Computed values

| crystal | symmetry | case | theory | remark | result |
|---|---|---|---|---|---|
| YC | C2/m | - | HSE06 | - | N(E) within ~0.4 eV of EF 0.443 states/eV per atom |
| Bi₂InS₄Cl | C2/m | (010) facet, film thickness 7.8 Å | r2SCAN+rVV10 | - | E_vac − E_VBM 6.56 eV |
| BaSrCo4P8 | P4/mmm | - | MACE-MPA-0 (machine-learned potential) | - | E_f -0.61 eV/atom |
| WCoGe | P-62m | (10-10) facet, film thickness 20.7 Å | LDA | doubtful: it includes the strain energy of another functional's geometry | E_surf 2.97 J/m² |
| Ga₆Te₅Se | - | Sn substituting for Ga (Sn_{Ga}) (site 2 of 6) in a sheet, 1 of 18 replaced | r²SCAN | doubtful | WF 4.21 eV |
| Y₄O₂I₃Br | Cm | - | r2SCAN+D3(BJ) | - | average bond length from Br to its 3 closest atoms 2.917 Å; average bond length from I to its 3 closest atoms 3.124 Å |
| MgZnO₂ | P2/m | neutral O vacancy defect (Vac_{O}) (next to 1 Mg and 5 Zn), 32-atom cell, chemical potentials of the pure elements | r2SCAN+D4 | - | E_f 5.13 eV |
| HfTa4Ir5 | P4/mmm | (110) surface, 4.1 Å film | HSE06 | doubtful: it includes the strain energy of another functional's geometry | E_surf 2.78 J/m² |
| Co₇Al | Fm-3m | neutral B interstitial defect (Bᵢ), aluminum-rich, 32 atoms/cell | SCAN+rVV10 | doubtful: it includes the strain energy of another functional's geometry | E_f 1.57 eV |
| V11Ir | C2/m | neutral V vacancy (site 4 of 5), 24-atom cell | SOGGA | - | N(E) within ~0.4 eV of EF 1.303 states/eV per atom |
| Li₂NbO₃ | C2/m | vanadium substituting for Nb, 1 of 6 replaced | r²SCAN | doubtful: two programs disagree under PBEsol | highest spin moment of any atom 1.519 μB |
| ReAl₁₂ | Im-3 | (001) facet, film thickness 7.5 Å | HSE12s | - | theoretical bandgap 0.00 eV |
| CaMgRu2O6 | P312 | - | HSE06 | not the ground state; doubtful | ω_max(Γ) of the simulation cell 704.8 cm⁻¹; energy relative to the composition-weighted average of CaRuO₃ and MgRuO₃ in their P6322 forms -73.43 meV per atom |
| Cs₂Hg₃I₈ | P1 | - | HSE12s | - | theoretical maximum gap around the Fermi energy 2.715 eV; theoretical E_LUMO − E_HOMO 2.715 eV |
| CdSnSeTe | R3m | neutral antisite Te on the Se sublattice (Te_{Se}), calculated in a cell of 28 atoms | optB88-vdW | - | N(E) within ~0.4 eV of EF 0.168 states/eV per atom |
| Li2TlAlSe4 | I-4 | - | PBEsol | - | theoretical maximum gap around the Fermi energy 1.531 eV; theoretical E_LUMO − E_HOMO 1.531 eV |